According to r2SCAN, stillwellite-type calcium borophosphate (remark: has imaginary modes) has a phonon ω_min (imaginary modes negative) of -117 cm⁻¹, a maximum phonon frequency of 1278 cm⁻¹ and a frequency of the uppermost LO branch as q → 0 of 1278 cm⁻¹.
According to r2SCAN with spin–orbit coupling, p-type carriers in In3AsP2 (space group No. 9) (remark: The undoped crystal's own electrons and holes change the coefficient by 10 μV/K or more up to 10¹⁸ per cm³ at 900 K, and the second set's often at heavier doping and lower temperature too. Those values hang on the gap, and on giving electrons and holes the same relaxation time. r2SCAN usually makes a gap too narrow. HSE06 gives these bands a gap of 1.02 eV) has a Seebeck coefficient S at T = 900 K and doping concentration 1e+18 cm⁻³ of 458 uV/K, a Seebeck coefficient S at T = 900 K and doping concentration 1e+19 cm⁻³ of 468 uV/K, a Seebeck coefficient S at T = 900 K and doping concentration 1e+20 cm⁻³ of 279 uV/K and a Seebeck coefficient S at T = 900 K and doping concentration 1e+21 cm⁻³ of 115 uV/K.
According to r2SCAN with spin–orbit coupling, holes in Ba2Zn2O2TeSe (space group P3m1) has a peak τ-scaled power factor σS²/τ at 300 K of 4.0 ×10¹⁰ W/(m K² s), a peak τ-scaled power factor σS²/τ at 600 K of 6.8 ×10¹⁰ W/(m K² s) and a peak τ-scaled power factor σS²/τ at 900 K of 10 ×10¹⁰ W/(m K² s).
At the r2SCAN+U and HSE06 level, BaFe2(P2O7)F2 (space group Pmmn) shows a frequency of the strongest IR mode of 1118 cm⁻¹, an absolute infrared intensity of the most intense band of 1791 km/mol, an IR intensity summed over all modes of 8117 km/mol and a highest LO frequency of the IR-active modes of 1209 cm⁻¹.
At the HSE06 with spin–orbit coupling level, p-type carriers in ZnCaAsF (space group No. 129) shows a Seebeck coefficient S at T = 600 K and doping concentration 1e+18 cm⁻³ of 686 uV/K, a Seebeck coefficient S at T = 600 K and doping concentration 1e+19 cm⁻³ of 488 uV/K, a Seebeck coefficient S at T = 600 K and doping concentration 1e+20 cm⁻³ of 294 uV/K and a Seebeck coefficient S at T = 600 K and doping concentration 1e+21 cm⁻³ of 108 uV/K.
According to r2SCAN, Ta2NdCsO7 (space group No. 123) (remark: 4f levels left out) has a convex hull distance ΔE_hull of 32 meV per atom, a volumetric mass density of 7.27 g cm⁻³ and a formation enthalpy with spin-orbit coupling of -3.158 eV per atom.
According to HSE06 with spin–orbit coupling, AuAsO3 (space group No. 12) has a smallest principal value of intrinsic σ/τ at 300 K of 0.0031 ×10¹⁸ per Ω m s, a smallest principal value of intrinsic σ/τ at 600 K of 0.15 ×10¹⁸ per Ω m s and a smallest principal value of intrinsic σ/τ at 900 K of 0.68 ×10¹⁸ per Ω m s.
At the r2SCAN with spin–orbit coupling level, Cs2SiP2 (space group Ibam) shows an intrinsic conductivity per unit relaxation time (σ/τ) at T = 900 K of 0.00049 ×10¹⁸ per Ω m s.